Task: estimate the rev-vdW-DF2 result for the band of the Si-O stretch of OH bonded to Ru and Si (mixed with the bend of CH bonded to two C and Ru; one mode per cell) at the reacting site before the step O-Ru(C5H5)* + H2O + H2O → O-Ru(OH)* + CpH + H2O (earlier: RuCp2 binds at O-H and loses Cp as CpH) on SiO2(101) (α-cristobalite, 4.9 single silanols/nm²) (1.6 nm² surface cell) (remark: such values missed their lab check in r2SCAN+rVV10).
Answer: harmonic frequency 836 cm⁻¹